DFT results

[r2SCAN+U] orthorhombic Sr₃Co₂O₅Cl₂ (space group Imm2, #44): average vibrational frequency of the strontium atoms = 131 cm⁻¹, average vibrational frequency of the cobalt atoms = 235 cm⁻¹, average vibrational frequency of the oxygen atoms = 361 cm⁻¹, average vibrational frequency of the chlorine atoms = 164 cm⁻¹